Simulation summary

We ran the relaxation of a second structure type (r2SCAN) on In2GeTe (I-42d, No. 122) and found that its DFT band gap change on transformation to the α-NaFeO2-type structure is -0.17 eV and its relative volume change on going to the α-NaFeO2-type phase is -19.5 %.

We ran the relaxation of a second structure type (r2SCAN) on TlCuSe2 (I-42d, No. 122) and found that its DFT band gap change on transformation to the α-NaFeO2-type structure is 0.00 eV and its relative volume change on going to the α-NaFeO2-type phase is -16.6 %.

We ran the relaxation of a second structure type (r2SCAN) on CdZnTe2 (I-42d, No. 122) and found that its DFT band gap change on transformation to the α-NaFeO2-type structure is -1.42 eV and its relative volume change on going to the α-NaFeO2-type phase is -18.6 %.

We ran the relaxation of a second structure type (r2SCAN+rVV10) on chalcopyrite CdGeAs2 and found that its DFT band gap change on transformation to the α-NaFeO2-type structure is -0.16 eV and its relative volume change on going to the α-NaFeO2-type phase is -18.2 %.

We ran the relaxation of a second structure type (r2SCAN) on Ga2GeSe (I-42d, No. 122) and found that its DFT band gap change on transformation to the α-NaFeO2-type structure is -0.84 eV and its relative volume change on going to the α-NaFeO2-type phase is -17.3 %.

We ran the relaxation of a second structure type (r2SCAN) on tetragonal AgInSe2 and found that its DFT band gap change on transformation to the α-NaFeO2-type structure is -0.39 eV and its relative volume change on going to the α-NaFeO2-type phase is -19.7 %.

We ran the relaxation of a second structure type (r2SCAN+rVV10) on InSn2Sb (I-42d, No. 122) and found that its DFT band gap change on transformation to the α-NaFeO2-type structure is 0.00 eV and its relative volume change on going to the α-NaFeO2-type phase is -19.8 %.